DFT (PBE) gives TiMoCoAu intermetallic (P4mm, no. 99) ((001) plane strained biaxially by +0.8%) a DOS within ~0.2 eV of E_F of 1.044 states/eV per atom, an average band velocity magnitude at E_F of 2.564 10⁵ m/s, a strain energy of 1.440 meV atom⁻¹ and an average in-plane stress (tensile positive) of 1.983 GPa. DFT (PBEsol) predicts that the hafnium titanium nitride HfTiN (Pmn21, no. 31) has a lattice parameter a of 3.118 Å, a cell length b of 5.144 Å, a cell length c of 5.068 Å, a theoretical density of 9.819 g/cm³, a mean nearest-neighbour distance of 2.122 Å and a min. Hf–1NN distance of 2.200 Å.